Calculated properties

When the reaction H₂O₂ + GeH(OH)(SiH₃)₂ → H₂O + Ge(OH)₂(SiH₃)₂ in aqueous solution (undissociated molecules at 1 mol/L in pure water, no explicit solvent) is calculated with r²SCAN-D4/SMD//B3LYP-D4 (remark: checked against only a few measurements), the Gibbs energy of reaction at 25 °C is -369.2 kJ/mol.

When the reaction CH₃C(O)OOH + SiH(GeH₃)(SiH₃)₂ → CH₃COOH + SiH(GeH₃)(SiH₃)(OSiH₃) in aqueous solution (undissociated molecules at 1 mol/L in pure water, no explicit solvent) is calculated with ωB97M-V/C-PCM//B3LYP-D4 (remark: checked against only a few measurements), the Gibbs energy of reaction at 25 °C is -483.1 kJ/mol.

We ran ωB97M-V/C-PCM//B3LYP-D4 on the reaction S(O)₂(OH)(OOH) + Ge(OH)₂(SiH₃)₂ → H₂SO₄ + Ge(OH)₂(SiH₃)(OSiH₃) in aqueous solution (undissociated molecules at 1 mol/L in pure water, no explicit solvent) (remark: checked against only a few measurements) and found that its Gibbs energy of reaction at 25 °C is -478.3 kJ/mol.

We ran r²SCAN-D4/SMD//B3LYP-D4 on the aqueous reaction HCl + In(OH)2(OInF2(H2O))(H2O) → InF2Cl(H2O) + In(OH)3(H2O) (undissociated molecules at 1 mol/L in pure water, no explicit solvent) (remark: checked against only a few measurements) and found that its Gibbs energy of reaction at 25 °C is -37.1 kJ/mol.

When the aqueous reaction HF + Si(OH)2(OSiH3)(CH2SiH3) → SiH3(OH) + SiF(OH)2(CH2SiH3) (undissociated molecules at 1 mol/L in pure water, no explicit solvent) is calculated with PBE0-D3(BJ)/SMD//B3LYP-D4 (remark: checked against only a few measurements; the continuum hydrates HF too weakly), the Gibbs energy of reaction at 25 °C is -29.9 kJ/mol.

We ran ωB97M-V/C-PCM//B3LYP-D4 on the transformation of H₃PO₄ + Si(OH)(OSiH₃)₂(NHSiH₃) into Si(OH)(OSiH₃)(NHSiH₃)(OP(O)(OH)₂) + SiH₃(OH) with H2O as the solvent (undissociated molecules at 1 mol/L in pure water, no explicit solvent) (remark: checked against only a few measurements) and found that its Gibbs energy of reaction at 25 °C is 12.6 kJ/mol.

When the aqueous reaction H2O + GeH2(SiH3)2 → GeH2(OH)(SiH3) + SiH4 (undissociated molecules at 1 mol/L in pure water, no explicit solvent) is calculated with DLPNO-CCSD(T)/CBS//B3LYP-D4 plus ωB97M-V/SMD solvation (remark: checked against only a few measurements), the Gibbs energy of reaction at 25 °C is 4.0 kJ/mol.

When the aqueous reaction H3PO4 + SiF2(OH)(NHSiH3) → SiH3(NH2) + SiF2(OH)(OP(O)(OH)2) (undissociated molecules at 1 mol/L in pure water, no explicit solvent) is calculated with ωB97M-V/C-PCM//B3LYP-D4 (remark: checked against only a few measurements), the Gibbs energy of reaction at 25 °C is -14.2 kJ/mol.

When the formation of GeF₂Cl(OH) and Ge(OH)₄ from HCl and Ge(OH)₃(OGeF₂(OH)) in an aqueous medium (undissociated molecules at 1 mol/L in pure water, no explicit solvent) is calculated with LC-ωPBE-D3(BJ)/SMD//B3LYP-D4 (remark: checked against only a few measurements), the Gibbs energy of reaction at 25 °C is -21.1 kJ/mol.

We ran ωB97M-V/C-PCM//B3LYP-D4 on the aqueous reaction SiF2(NH2)(NHSiH3) + H2O → SiH3(NH2) + SiF2(OH)(NH2) (undissociated molecules at 1 mol/L in pure water, no explicit solvent) (remark: checked against only a few measurements) and found that its Gibbs energy of reaction at 25 °C is -37.2 kJ/mol.

When the aqueous reaction H2O + SiH2(GeH3)2 → SiH2(OH)(GeH3) + GeH4 (undissociated molecules at 1 mol/L in pure water, no explicit solvent) is calculated with DLPNO-CCSD(T)/CBS//B3LYP-D4 plus ωB97M-V/SMD solvation (remark: checked against only a few measurements), the Gibbs energy of reaction at 25 °C is -54.7 kJ/mol.

We ran r²SCAN-D4/SMD//B3LYP-D4 on the reaction Si(OH)₃(CH₃) + HF → CH₄ + SiF(OH)₃ in aqueous solution (undissociated molecules at 1 mol/L in pure water, no explicit solvent) (remark: checked against only a few measurements; the continuum hydrates HF too weakly) and found that its Gibbs energy of reaction at 25 °C is -139.9 kJ/mol.

When SiF₃(NHSiH₃) + H₃PO₄ → SiH₃(NH₂) + SiF₃(OP(O)(OH)₂) in aqueous solution (undissociated molecules at 1 mol/L in pure water, no explicit solvent) is calculated with PBE0-D3(BJ)/SMD//B3LYP-D4 (remark: checked against only a few measurements), the Gibbs energy of reaction at 25 °C is -4.5 kJ/mol.

When the aqueous reaction HF + GeH(OH)2(GeH3) → GeH4 + GeHF(OH)2 (undissociated molecules at 1 mol/L in pure water, no explicit solvent) is calculated with LC-ωPBE-D3(BJ)/SMD//B3LYP-D4 (remark: checked against only a few measurements; the continuum hydrates HF too weakly), the Gibbs energy of reaction at 25 °C is -47.0 kJ/mol.

When the reaction H₃PO₄ + Ti(OH)₃(OTi(OH)₃) → Ti(OH)₃(OP(O)(OH)₂) + Ti(OH)₄ in aqueous solution (undissociated molecules at 1 mol/L in pure water, no explicit solvent) is calculated with DLPNO-CCSD(T)/CBS//B3LYP-D4 plus ωB97M-V/SMD solvation (remark: checked against only a few measurements), the Gibbs energy of reaction at 25 °C is 10.0 kJ/mol.

When the aqueous reaction H3PO4 + In(OH)2(OIn(OH)2(H2O))(H2O) → P(O)(OH)2(OIn(OH)2(H2O)) + In(OH)3(H2O) (undissociated molecules at 1 mol/L in pure water, no explicit solvent) is calculated with DLPNO-CCSD(T)/CBS//B3LYP-D4 plus ωB97M-V/SMD solvation (remark: checked against only a few measurements), the Gibbs energy of reaction at 25 °C is -13.7 kJ/mol.